First-principles data

Calculations on the cubic PbTe(100)/monoclinic Y₂SiO₅(101̄) heterointerface with r2SCAN+rVV10 with HSE06 band edges yield a valence offset (film less substrate) of 3.51 eV and a conduction offset (film less substrate) of -2.67 eV. Calculations on the hexagonal TiSe(101̄0)/tetragonal Ba₄Sb₂O(001) interface with r2SCAN+rVV10 with HSE06 band edges (remark: this method failed a lab check: a barrier's change between two metals on one substrate) yield an electron barrier of 0.523 eV and a hole barrier of 0.433 eV. With r2SCAN+rVV10 with HSE06 band edges, we obtain for the rhombohedral AlF₃(011̄2)/trigonal Ge₂As₂Te₅(0001) heterointerface a valence offset (film less substrate) of -8.67 eV and a conduction offset (film less substrate) of 1.63 eV. With r2SCAN+rVV10 with HSE06 band edges, we obtain for the orthorhombic HfGeTe₄(010)/cubic Si(100) heterointerface, coincidence cell 3 a valence offset (film less substrate) of 0.0408 eV and a conduction offset (film less substrate) of -0.423 eV. Calculations on the tetragonal Nb₅Si₃(110)/cubic K₂Te(111) interface, coincidence cell 2 with r2SCAN+rVV10 with HSE06 band edges (remark: this method failed a lab check: a barrier's change between two metals on one substrate) yield an electron barrier of -0.121 eV and a hole barrier of 2.90 eV. Calculations on the tetragonal KAgO(101)/tetragonal SnO₂(101) interface with r2SCAN+rVV10 yield a work of separation of 1.03 J/m², a shortest distance across of 2.00 Å and an interface dipole of -2.82 eV. With HSE06 + SOC, we obtain for MgS0.4375Se0.5625/Cd0.125Mg0.875S0.625Se0.375 on GaAs(001) an electron barrier from the first layer into the second of -0.200 eV, a hole barrier from the first layer into the second of -0.0322 eV, a computed first layer's gap of 3.72 eV and a computed second layer's gap of 3.49 eV. Calculations on the cubic ScNiBi(110)/tetragonal CuGaSe₂(110) heterointerface with r2SCAN+rVV10 with HSE06 band edges yield a valence offset (film less substrate) of 0.731 eV and a conduction offset (film less substrate) of -0.428 eV. Calculations on the orthorhombic NdGaO₃(001)/tetragonal CuInS₂(110) heterointerface with r2SCAN+rVV10 with HSE06 band edges (remark: 4f levels left out) yield a valence offset (film less substrate) of -2.36 eV and a conduction offset (film less substrate) of 2.13 eV. Calculations on the interface between Ir(111) and CaSnO₃(001) with r2SCAN+rVV10 (remark: this method failed a lab check: a work of adhesion's change between two substrates) yield a work of separation of 1.83 J/m², a work of adhesion (at most twice the metal's surface energy) of 1.83 J/m² and a contact angle of 112 degrees. With a dielectric-dependent hybrid + SOC, we obtain for a β-(Al0.75In0.25)2O3/β-(Al0.25Ga0.75)2O3 heterostructure, (2̄01) orientation, at the in-plane lattice constant of β-(Al0.75In0.25)2O3 (remark: this method failed a lab check: barrier for holes) a hole barrier from the first layer into the second of -0.0851 eV. With DFT-PBEsol, we obtain for Sr₂PdSn₆ (Cmce) a formation energy of -0.52 eV per atom.